First-principles data

| Crystal | Case | Method | Remark | Core-level O 1s binding-energy shift (relative to its element's mean in the defect-free film) [eV] |
|---|---|---|---|---|
| InGaZnO4 in the amorphous state | O atom (neighbours Ga at 1.87 Å (which has 4 O), Ga at 1.87 Å (4 O), In at 2.11 Å (5 O); 2.53 Å from the defect) at an O vacancy holding one H (charge +1; as H on metal; the missing O was bonded to 3 In and 1 Ga; nearest metals In at 2.1 Å, In at 2.2 Å, Ga at 2.3 Å, In at 2.3 Å and Ga at 3.3 Å) | HSE06 ΔSCF on r2SCAN geometries | not checked against measurements; a learned potential made the glass; without the cell's charged background, about 0.2 eV higher per unit of positive charge | 0.96 |